Computed values

Compound; Space group; System; Theory; Remark; Result
2H-CuInO2; -; +1.6% biaxial strain in the (11-20) plane; PET-MAD-S 1.6+D3(BJ) (machine-learned potential); -; lowest optical-branch frequency at the BZ center (negative for an imaginary mode) 39.27 cm^-1
orthorhombic Al2B3N4P; Imm2, orthorhombic; -; PBE; -; "transverse acoustic velocity v_T in polycrystalline form 7.298 km/s; Debye temperature from elastic constants 1157 K"
NbSnTe4; P-3m1; -; PBE+D3(BJ); -; cell volume per atom 27.6 Å3/atom
LiCrO2; C2/m; -; PBEsol; doubtful; electron effective mass 1.58 m_0